Simulation summary

## non-crystalline GeSe₂, one H2O molecule, at one cell's lowest site, centred 3.13 Å from the nearest atom of the undisturbed glass, closest contact H to Se 2.61 Å, at rest
r2SCAN+rVV10 results
remark: a learned potential made the glass
Bader charge of the molecule: -0.02 e
longest bond length in the molecule: 0.972 Å
largest displacement of an atom of the glass: 0.23 Å
strain energy of the glass: 0.04 eV

## non-crystalline Ga₂O₃, one triplet O2 molecule, at one cell's bottleneck, in a ring of 6 Ga and 6 O atoms, centred 1.56 Å from the nearest atom of the undisturbed glass, closest contact O to O 2.32 Å, at the transition state
r2SCAN+rVV10 results
remark: a learned potential made the glass; bonds of the glass change; the search can miss sites where the gas takes an electron or reacts
Bader charge of the molecule: -0.18 e
share of the free molecule's spin that stays on it: 0.91
bond length in the molecule: 1.243 Å
largest displacement of an atom of the glass: 1.08 Å
strain energy of the glass: 1.79 eV

## hydrogenated amorphous Si network (H₁₂Si₁₀₈) in which 10% of the atoms are H, one CH4 molecule, at one cell's bottleneck, in a ring of 10 Si atoms, centred 2.05 Å from the nearest atom of the undisturbed glass, closest contact H to Si 1.78 Å, at the transition state
r2SCAN+rVV10 results
remark: a learned potential made the glass; bonds of the glass change; a lower path may be missing
Bader charge of the molecule: -0.24 e
longest bond length in the molecule: 1.109 Å
largest displacement of an atom of the glass: 1.48 Å
strain energy of the glass: 1.58 eV
strain energy that stays once the gas is removed: 0.23 eV

## non-crystalline Nb₂O₅, one triplet O2 molecule, at one cell's lowest site, centred 1.17 Å from the nearest atom of the undisturbed glass, closest contact O to O 2.67 Å, at rest
r2SCAN+rVV10 results
remark: a learned potential made the glass; bonds of the glass change; the search can miss sites where the gas takes an electron or reacts; counted from a lower form of the glass
Bader charge of the molecule: -0.06 e
share of the free molecule's spin that stays on it: 0.97
bond length in the molecule: 1.226 Å
largest displacement of an atom of the glass: 2.61 Å
strain energy of the glass: 0.06 eV

## amorphous Al3O3N, one triplet O2 molecule, at one cell's bottleneck, centred 1.4 Å from the nearest atom of the undisturbed glass, closest contact O to Al 1.93 Å, at the transition state
r2SCAN+rVV10 results
remark: a learned potential made the glass; bonds of the glass change; the search can miss sites where the gas takes an electron or reacts; for the intact gas, which may also react with the glass; the gas reacts beyond the saddle; the gas is partly an ion, which semilocal DFT favours; some of the gas's spin passes to the glass; a lower path may be missing
Bader charge of the molecule: -0.78 e
share of the free molecule's spin that stays on it: 0.62
bond length in the molecule: 1.343 Å
largest displacement of an atom of the glass: 1.11 Å
strain energy of the glass: 2.61 eV
strain energy that stays once the gas is removed: 0.29 eV

## amorphous MgSiO3, one triplet O2 molecule, at one cell's bottleneck, in a ring of 4 Mg, 2 Si and 6 O atoms, centred 1.98 Å from the nearest atom of the undisturbed glass, closest contact O to Mg 2.11 Å, at the transition state
r2SCAN+rVV10 results
remark: a learned potential made the glass; bonds of the glass change; the search can miss sites where the gas takes an electron or reacts; counted from a lower form of the glass; the gas is partly an ion, which semilocal DFT favours
Bader charge of the molecule: -0.34 e
share of the free molecule's spin that stays on it: 0.84
bond length in the molecule: 1.256 Å
largest displacement of an atom of the glass: 0.98 Å
strain energy of the glass: 1.31 eV

## non-crystalline CaMgSi₂O₆, one N2 molecule, at one cell's bottleneck, in a ring of 1 Ca, 1 Mg, 4 Si and 6 O atoms, centred 1.71 Å from the nearest atom of the undisturbed glass, closest contact N to Ca 2.47 Å, at the transition state
r2SCAN+rVV10 results
remark: a learned potential made the glass; bonds of the glass change
Bader charge of the molecule: -0.09 e
bond length in the molecule: 1.115 Å
largest displacement of an atom of the glass: 1.00 Å
strain energy of the glass: 1.45 eV

## hydrogenated amorphous silicon carbon nitride (SiCN:H) with 21 at.% H (model composition Si₄₆N₃₂C₂₆H₂₈), one CH4 molecule, at one cell's bottleneck, in a ring of 9 Si, 4 C and 5 N atoms, centred 1.18 Å from the nearest atom of the undisturbed glass, closest contact H to H 1.65 Å, at the transition state
r2SCAN+rVV10 results
remark: the glass is a bond-switching model; for the intact gas, which may also react with the glass
Bader charge of the molecule: -0.01 e
longest bond length in the molecule: 1.088 Å
largest displacement of an atom of the glass: 1.26 Å
strain energy of the glass: 1.36 eV

## non-crystalline Ta₂O₅, one triplet O2 molecule, at one cell's bottleneck, centred 2.19 Å from the nearest atom of the undisturbed glass, closest contact O to O 2.29 Å, at the transition state
r2SCAN+rVV10 results
remark: a learned potential made the glass; bonds of the glass change; the search can miss sites where the gas takes an electron or reacts; the gas only turns or shifts at the saddle; the top is approximate, as no saddle converged
Bader charge of the molecule: -0.08 e
share of the free molecule's spin that stays on it: 0.94
bond length in the molecule: 1.223 Å
largest displacement of an atom of the glass: 1.52 Å
strain energy of the glass: 1.42 eV
strain energy that stays once the gas is removed: 0.52 eV

## amorphous La2Si2O7, one H2O molecule, at one cell's lowest site, centred 1.25 Å from the nearest atom of the undisturbed glass, closest contact H to O 1.49 Å, at rest
r2SCAN+rVV10 results
remark: a learned potential made the glass; bonds of the glass change; for the intact gas, which may also react with the glass; counted from a lower form of the glass
Bader charge of the molecule: -0.05 e
longest bond length in the molecule: 1.023 Å
largest displacement of an atom of the glass: 2.23 Å
strain energy of the glass: 0.36 eV

## non-crystalline GeSe, one N2 molecule, at one cell's bottleneck, in a ring of 8 Ge and 7 Se atoms, centred 2.31 Å from the nearest atom of the undisturbed glass, closest contact N to Ge 2.74 Å, at the transition state
r2SCAN+rVV10 results
remark: a learned potential made the glass; bonds of the glass change; a lower path may be missing
Bader charge of the molecule: -0.20 e
bond length in the molecule: 1.121 Å
largest displacement of an atom of the glass: 1.61 Å
strain energy of the glass: 1.10 eV

## methylated silica glass (SiCOH) with equal numbers of methyl groups and Si atoms (simulation cell Si₂₂C₂₂O₃₃H₆₆), one Cl2 molecule, at one cell's lowest site, centred 2.2 Å from the nearest atom of the undisturbed glass, closest contact Cl to O 2.58 Å, at rest
r2SCAN+rVV10 results
remark: the glass is a bond-switching model; for the intact gas, which may also react with the glass
Bader charge of the molecule: -0.06 e
bond length in the molecule: 2.004 Å
largest displacement of an atom of the glass: 1.81 Å
strain energy of the glass: 0.15 eV